First-principles data

Formula	Case	Method	Shortest bond from adsorbate C to surface Co [Å]	Shortest bond from adsorbate H to surface Co [Å]	Longest C-C bond length within the adsorbate [Å]	C-H bond length within the adsorbate [Å]
1,3-cyclohexadiene on the Co(0001) surface	chd: 1,3-cyclohexadiene	rev-vdW-DF2	2.00	1.83	1.53	1.14